Calculated properties

- BaMo3B4O12 (C2): r²SCAN+U O 2p PDOS per atom integrated over occupied states 5.0, band center ε_2p − E_VBM of occupied O states -4.22 eV